Within MS-B86bl, Ga4TeSe3 (space group Pm, #6) is found to have a hole effective mass (harmonic mean over directions) of 0.199 m_0. Within GGA-PBEsol, CsKS (space group P42/mmc) is found to have a hole effective mass (harmonic mean over directions) of 1.774 m_0, a Voigt–Reuss–Hill shear modulus of 5.61 GPa, a Young's modulus E in the Hill approximation of 15.21 GPa, a stiffness matrix element C11 of 26.63 GPa and a stiffness matrix element C12 of 15.24 GPa. Zn4Si3GeN8 (space group P1, #1) was studied in r2SCAN meta-GGA (remark: doubtful), where its hole effective mass (harmonic mean over directions) equals 1.706 m_0. Within HSE06 hybrid DFT, Pb4SSe2Te (space group R3m, #160) (remark: doubtful) is found to have a hole effective mass (harmonic mean over directions) of 0.135 m_0. InGaS2 (space group R3m, #160) was studied in r2SCAN meta-GGA, where its hole effective mass (harmonic mean over directions) equals 0.346 m_0. TaLaCa2Se6 (space group R-3, #148) was studied in GAM, where its hole effective mass (harmonic mean over directions) equals 0.424 m_0, its Voigt–Reuss–Hill shear modulus equals 22.58 GPa, its Young's modulus E in the Hill approximation equals 58.08 GPa, its stiffness matrix element C11 equals 74.14 GPa and its stiffness matrix element C12 equals 30.04 GPa. InTlRb2Br4 (space group P2/m, #10) was studied in DFT-LDA (remark: doubtful), where its hole effective mass (harmonic mean over directions) equals 2.050 m_0. LuGaAl2O6 (space group R3m) was studied in r2SCAN meta-GGA, where its hole effective mass (harmonic mean over directions) equals 1.218 m_0. Ga2Al2SrBaO8 (space group P-3, #147) was studied in r²SCAN+D4 (remark: doubtful), where its hole effective mass (harmonic mean over directions) equals 2.323 m_0. Within HSE06 hybrid DFT, Ga2GeSe (space group I-42d, #122) (remark: doubtful) is found to have a hole effective mass (harmonic mean over directions) of 0.147 m_0. AlSc2RhS6 (space group R-3, #148) was studied in vdW-DF2, where its hole effective mass (harmonic mean over directions) equals 0.825 m_0, its Voigt–Reuss–Hill shear modulus equals 35.19 GPa, its Young's modulus E in the Hill approximation equals 89.41 GPa, its stiffness matrix element C11 equals 120.5 GPa, its stiffness matrix element C12 equals 38.98 GPa and its stiffness matrix element C13 equals 42.28 GPa. Within HSE06 hybrid DFT, MgGe4O9 (space group C2) (remark: doubtful) is found to have a hole effective mass (harmonic mean over directions) of 6.968 m_0.